* TiN (Fm-3m), B step (close-packed, with a triangular microfacet) on the Ti-ended (111) surface, unreconstructed, one layer high, from the vicinal (553) surface with terraces 11.2 Å wide, second lowest-energy edge termination in PBEsol at midway chemical potentials, whose least coordinated atom is Ti with 2 neighbours, with 0.33 fewer N atoms per period than the crystal and its terraces would have: RPBE on rescaled PBEsol geometries (remark: such dipoles came out smaller than the few measured ones) step dipole moment per repeat unit (positive when it reduces the work function) 0.511 D
* tungsten (W) (Im$\bar{3}$m, cubic), [01$\bar{1}$] step (for a miscut toward (111)) on the (211) surface, obtained from the unreconstructed stepped (533) surface with single-layer steps and 14.6 Å terraces: r2SCAN+rVV10 on rescaled PBEsol geometries (remark: run without spin, though a magnetic state lies lower; rough, as it depends on the slab's thickness; such dipoles came out smaller than the few measured ones) step dipole moment per repeat unit (positive when it reduces the work function) 0.167 D